DFT results

InGaZnO4 (amorphous), Zn atom (bonded to 4 O; 3.18 Å from the defect) at an O vacancy holding one H (charge +1; as H on metal; the missing O was bonded to 2 In, 1 Ga and 1 Zn; nearest metals In at 2.0 Å, Zn at 2.1 Å, Ga at 2.2 Å, In at 2.8 Å and Zn at 3.2 Å) | r2SCAN (remark: not checked against measurements; a learned potential made the glass; without the cell's charged background, about 0.2 eV higher per unit of positive charge; with the core hole its sign may differ) | initial-state zinc 1s core-electron binding energy minus its mean value in the film without defects: 0.06 eV | initial-state Zn 1s core-level shift (CLS) from the same atom's binding energy in the pristine structure: 0.14 eV